Simulation summary

| crystal | space group | case | theory | result |
|---|---|---|---|---|
| monoclinic Rb3FeS3 | P21/c | - | r2SCAN+rVV10 | calculated band gap 1.6 eV |
| trigonal In2AlF9 | P321 | n-type conduction | r2SCAN+SOC | Seebeck coefficient at 300 K (doping 1e+18 per cm³) -411 μV/K; Seebeck coefficient at 300 K (doping 1e+19 per cm³) -219 μV/K; Seebeck coefficient at 300 K (doping 1e+20 per cm³) -72 μV/K |
| Zr2Se | Pnnm | at 300 K | r2SCAN | frequency below which heat is carried (50%) 67 cm-1; frequency below which heat is carried (90%) 141 cm-1 |
| trigonal Cd2Ru(CN)6 | P-31m | - | r2SCAN | static permittivity 7 |